Computed values

r2SCAN+rVV10 run on polar o-phase (Pca21) ZrO2 (100) film with 6 layers of metal ions and vacuum on both sides, polar axis [001], bare (1×2) slab, 2 Lu on Zr sites and 1 oxygen vacancy per 51 Å², dopants in the topmost cation layer (remark: not checked against measurements; the doped film is only metastable) finished: mean effective coordination number of Lu = 4.15, mean bond length of Lu = 2.078 Å, mean Bader charge of Lu = 2.05 e, shortest distance from Lu to Lu = 3.77 Å, shortest distance from Lu to O vacancy = 2.34 Å, mean change in the bond vectors far from the dopants = 0.01 Å
r2SCAN+rVV10 run on isolated (0001)-oriented La2O3 film with 6 cation layers, taken from the hexagonal P-3m1 structure, Miller indices for a 3.9 × 3.9 × 6.1 Å cell, 2×2 supercell, unpassivated, 1 Lu_La per 53 Å² cell, dopants in the central layers (remark: not checked against measurements) finished: mean effective coordination number of Lu = 4.9, mean bond length of Lu = 2.240 Å, mean Bader charge of Lu = 2.09 e, mean change in the bond vectors far from the dopants = 0.04 Å